{"compound": "gas-phase dissociative ionization e⁻ + ZnEt(OSiMe3) → Zn(OSiMe3)⁺ (rearranged) + C2H5 + 2 e⁻", "method": "r²SCAN-D4//ωB97X-D3(BJ)", "remark": "not checked against measurements", "thermochemical threshold E_th(0 K) [eV]": 8.92}
{"compound": "chlorine substituting for oxygen in amorphous indium gallium zinc oxide (In:Ga:Zn = 1:4:1)", "system": "site bonds in the undoped host: Ga–O 1.91 Å, Zn–O 1.92 Å, In–O 2.44 Å, E_F = E_VBM + E_g, atomic references ½Cl₂ and ½O₂", "method": "HSE06 (relaxed in HSE06)", "remark": "a learned potential made the glass; not checked against measurements; one site in one model; includes a lasting rearrangement of the glass", "charged-state formation energy (q = -1) [eV]": 3.46}
{"compound": "amorphous GaZnO_x (Ga/Zn = 1/1)", "system": "Zn atom (neighbours O at 1.93, 1.95, 1.98 and 2.11 Å; H at 2.21 Å; nearest metal Ga at 2.98 Å; 2.21 Å from the defect) at interstitial H (charge 0; as H on metal; nearest metals Zn at 1.8 Å, Zn at 1.9 Å, Zn at 2.2 Å, Zn at 2.6 Å and Zn at 2.8 Å)", "method": "DFT-r2SCAN", "remark": "a learned potential made the glass; the structure isn't a minimum in HSE06; this form is never the stable one in HSE06", "s-projected atomic spin population (PAW sphere) [electrons]": -0.004, "α minus β p-electron population in the atom's PAW sphere [electrons]": -0.003, "net spin of d character in the atom's projector augmented-wave sphere [electrons]": 0.015}
{"compound": "corundum (aluminium oxide)", "system": "Al-site As, dopant-favourable growth limit, (Δμ_As, Δμ_Al) = (-0.95, -5.99) eV with respect to the elements", "method": "r²SCAN with HSE06 band edges", "remark": "an unsure finite-size correction; not checked against measurements", "E_form at the VBM (q = -3) [eV]": 23.73, "E_form at the VBM (q = -4) [eV]": 31.11}
{"compound": "m-ZrO₂ (001) slab in vacuum (P21/c, 4 cation layers)", "system": "before adsorption", "method": "r²SCAN+rVV10", "remark": "not checked against measurements", "avg. bond length of surface O (CN = 2) [Å]": 2.04, "average q_Bader of surface O bound to 2 cations [e]": -1.27, "avg. bond length of surface O (CN = 3) [Å]": 2.08, "average q_Bader of surface O bound to 3 cations [e]": -1.30, "avg. bond length of surface O (CN = 4) [Å]": 2.26, "average q_Bader of surface O bound to 4 cations [e]": -1.37}
{"compound": "a free-standing (011) film of 12 cation layers cut from polar orthorhombic (Pca21) Hf0.5Zr0.5O2", "system": "polar axis c, Hf and Zr in alternate planes, with 1 × (OH⁻ added on the positive face and H⁺ added on the negative face) per 37 Å² cell", "method": "r²SCAN+rVV10", "remark": "not checked against measurements", "cation interlayer distance d_7,8, counted from the positive polar face [Å]": 1.769, "cation interlayer distance d_8,9, counted from the positive polar face [Å]": 1.809, "cation interlayer distance d_9,10, counted from the positive polar face [Å]": 1.753, "cation interlayer distance d_10,11, counted from the positive polar face [Å]": 1.869, "cation interlayer distance d_11,12, counted from the positive polar face [Å]": 1.612}
{"compound": "amorphous multicomponent oxide with In, Ga and Zn cations in a mole ratio of 1:3:2", "system": "Zn atom (bonded to 4 O at 1.92 to 2.03 Å), defect-free, melt-quenched sample 7", "method": "HSE06 on r²SCAN geometries", "remark": "such values missed their lab check; a learned potential made the glass", "⁶⁷Zn quadrupole coupling constant (C_Q) [MHz]": 25.0}
{"compound": "Si(OEt)4 adsorbed on Si(111), with one H on each top Si atom", "system": "intact molecule, surface coverage 0.87 nm^-2", "method": "rev-vdW-DF2//r²SCAN+rVV10", "remark": "not checked against measurements", "binding energy to the surface (negative if bound) [eV]": -0.58}
{"compound": "zinc(II) oxide", "system": "O-site N, spin-polarized, total moment 1 μB at charge state 0 and 0 μB at charge state -1", "method": "HISS", "remark": "this level is far from its measurements; such values missed their lab check", "energy released on relaxing charge state 0 from the equilibrium geometry of charge state -1 to its own [eV]": 0.84, "Huang–Rhys factor S for relaxation in charge state 0 from the geometry of charge state -1": 24, "1D effective phonon energy ħΩ, charge 0, 0/-1 CCD [meV]": 30, "energy released on relaxing charge state -1 from the equilibrium geometry of charge state 0 to its own [eV]": 1.00, "Huang–Rhys factor S for relaxation in charge state -1 from the geometry of charge state 0": 23, "1D effective phonon energy ħΩ, charge -1, 0/-1 CCD [meV]": 39}
{"compound": "anatase cell of 8 TiO₂ units with 2 Y and 1 W occupying Ti positions", "system": "energetically most favorable arrangement found, stress-free cell (P1), referred to ideal anatase axes with a ≤ b, mechanically clamped single-domain response at 0 K", "method": "DFT (LDA)", "remark": "the same calculation in r2SCAN+rVV10 missed its lab check; the anatase cell is partly reconstructed; a very soft mode makes the permittivity uncertain along one axis; functionals disagree over twofold along one direction; the cell is polar, so this may be a frozen ferroelectric's response", "⟨ε_s⟩": 84.9, "static dielectric constant ε_0 in the a direction": 28.1, "static permittivity in the b direction": 209, "static relative permittivity along the c axis": 17.5}
{"compound": "amorphous InZnO_x (In/Zn = 2/1)", "system": "O atom (bonded to 3 In and 1 Zn; to 3 In without the defect; 3.42 Å from the defect) at an O vacancy (charge +2; the missing O was bonded to 3 In and 1 Zn; nearest metals Zn at 1.9 Å, In at 2.3 Å, In at 2.6 Å, In at 2.7 Å and In at 3.2 Å)", "method": "DFT-r2SCAN", "remark": "not checked against measurements; a learned potential made the glass; without the cell's charged background, about 0.2 eV higher per unit of positive charge; with the core hole its sign may differ", "initial-state chemical shift of the O 1s binding energy from its mean in the defect-free film [eV]": -0.21, "O 1s binding energy shift in the initial-state approximation, relative to the same atom without the defect [eV]": -0.02}
{"compound": "SiBr₃N(CH₃)₂* → SiBr₂N(CH₃)₂* + Br* on Si-terminated TiSi(210) (b < c < a)", "method": "r²SCAN+rVV10//rev-vdW-DF2", "remark": "the same calculation in rev-vdW-DF2 missed its lab check; the saddle is mainly another motion than the bond's breaking", "forward barrier E_a,fwd, referenced to the adsorbed reactant [eV]": 0.33, "apparent activation energy relative to the gas-phase reactant [eV]": -0.71}
{"compound": "amorphous form of InGaZnO₄", "system": "O atom (bonded to 1 In and 2 Ga; 2.62 Å from the defect) at interstitial H (charge -1; as H on metal; nearest metals Zn at 1.6 Å, In at 2.1 Å, Zn at 2.8 Å, In at 3.0 Å and Ga at 3.3 Å)", "method": "HSE06 on r²SCAN geometries", "remark": "such values missed their lab check; a learned potential made the glass; usually not the lowest form at this charge", "nuclear quadrupole coupling constant C_Q of ¹⁷O [MHz]": 6.92}
{"compound": "an O vacancy with added 2 F near the interface of orthorhombic Hf0.5Zr0.5O2(100) on amorphous SiO2", "system": "0.3 Å into the orthorhombic Hf0.5Zr0.5O2 from interface 1", "method": "HISS", "remark": "one site in one model; shallow levels aren't counted; the defect moves or rebonds away from this site", "favored charge state at E_F = E_V of orthorhombic Hf₀.₅Zr₀.₅O₂ [e]": 2, "most stable charge state for E_F at the conduction band minimum of orthorhombic Hf₀.₅Zr₀.₅O₂ [e]": 0.00}
{"compound": "gaseous SeHBr⁻", "system": "doublet, anion of: bromohydridoselenium", "method": "ωB97X-D3(BJ)", "zero-point energy E_ZP [eV]": 0.187}
{"compound": "bare W(110)", "system": "ordered monolayer of the sulfonic acid C12H26O3S (R-SO3H → RSO3* + ½ H2, R = dodecyl), 4.72 molecules per nm², 1 per cell", "method": "BEEF-vdW on rev-vdW-DF2 geometries", "remark": "not checked against measurements", "energy change per molecule on reaction of the gas with the uncoated surface (negative if energy is released) [eV]": -2.83, "bare-surface work function Φ_0 [eV]": 5.07}
{"compound": "the gas-phase dissociation In(SiCl3)Cl2⁻ → In(SiCl3)Cl⁻ + Cl", "method": "ωB97M-V//ωB97X-D3(BJ)", "remark": "not checked against measurements", "energy of dissociation at 0 K [eV]": 2.98}
{"compound": "iPrOH adsorbed on bare RuAl(110)", "system": "coverage 1.00 per nm², intact", "method": "r²SCAN+rVV10", "shortest interfacial O-Ru bond, adsorbate O to substrate Ru [Å]": 2.26, "largest adsorption-induced change in C-O bond length [Å]": 0.024, "largest adsorption-induced change in C-H bond length [Å]": 0.018}
{"compound": "Ru(0001), with a quarter layer of O in hcp hollows (2×2)", "system": "S atom (bonded to H and C, and to Ru of the surface; donating an H bond to O) of intact adsorbed PhSH, coverage 0.99 per nm²", "method": "r²SCAN+rVV10", "remark": "at best metastable, as a reacted form is lower", "interatomic distance between bonded S and H atoms [Å]": 1.35, "interatomic distance between bonded S and C atoms [Å]": 1.78, "bond length between adsorbate S and surface Ru [Å]": 2.40, "H···O distance of the donated hydrogen bond [Å]": 2.22, "height along the surface normal, measured from the adsorbate-free slab's topmost heavy atom [Å]": 1.2}
{"compound": "aqueous conversion of [Zn(C2H4O7P2)(H2O)4]²⁻ (octahedral, singlet, ligand bound by 2 phosphoryl O, protonated at alcohol O) to [Zn(C2H4O7P2)(H2O)3]²⁻ (square pyramidal, singlet, ligand bound by 2 phosphoryl O, protonated at alcohol O)", "system": "balanced by liquid water; ligand, in any protonation state: 1-hydroxyethane-1,1-diphosphonate", "method": "ωB97M-V/SMD//B3LYP-D4 with 12 explicit outer waters and a learned potential's vibrations", "remark": "not checked against measurements; unsure by about 10 kJ/mol", "standard Gibbs free energy change at 25 °C [kJ/mol]": 18.0}
{"compound": "gas-phase reaction Ni(CO)3(NH3) → Ni(CO)2(NH3) + CO", "method": "a collision-limit estimate on PBE0-D3(BJ)", "remark": "not checked against measurements", "upper limit of log10 k∞ (k∞ in s⁻¹) at 200 °C": 6.4, "upper limit of log10 k∞ (k∞ in s⁻¹) at 300 °C": 8.5, "upper limit of log10 k∞ (k∞ in s⁻¹) at 400 °C": 9.9}
{"compound": "aqueous conversion of [Co(C4H3O6)(H2O)3]⁻ (octahedral, quartet, ligand bound by 1 alcohol O, 1 alcohol OH and 1 carboxyl O, protonated at coordinated alcohol O) to [Co(C4H4O6)(OH)(H2O)4]⁻ (octahedral, quartet, ligand bound by 1 carboxyl O, protonated at alcohol O ×2)", "system": "balanced by liquid water; ligand, in any protonation state: L-tartrate", "method": "ωB97M-V/SMD//B3LYP-D4 with 12 explicit outer waters and a learned potential's vibrations", "remark": "not checked against measurements; unsure by about 10 kJ/mol", "standard Gibbs free energy change at 25 °C [kJ/mol]": 3.0}
{"compound": "O at a subsurface interstitial site of Cu(111)", "system": "weakest-bound of 3 O_ads per cell (5.9 nm⁻²) taken to its lowest-energy O_sub site ≤ 2.15 Å deep, the rest remaining O_ads", "method": "rev-vdW-DF2", "remark": "a host atom moved far off its site", "height h of O above the top atoms of the bare surface [Å]": -0.63, "nearest O–Cu separation [Å]": 1.96, "distance between O and its nearest O neighbour in the adsorbed layer [Å]": 2.80, "net Bader charge of O [e]": -1.02}
{"compound": "wurtzite GaN", "space_group": "P63mc", "system": "vacancy of Ga, in its lowest form at each charge", "method": "DD-r²SCAN", "remark": "the spin is unsure; not checked against measurements", "trap level E_t − E_v (-/0) [eV]": 1.70, "rate of change with pressure of E_T − E_V for the (0/-1) level [meV/GPa]": 3, "pressure coefficient of the depth of the (0/-1) charge transition level below the conduction band edge [meV/GPa]": 35}